DFT results

At the PET-OMat-S (machine-learned potential) level, a 2D sheet of ordered InSe0.5Te0.125S0.375 (remark: doubtful: the cell and its end members may not have kept one structure) shows a ΔE_mix vs. isostructural 2D In2SeS and 2D In2SeTe of -3.623 meV atom⁻¹.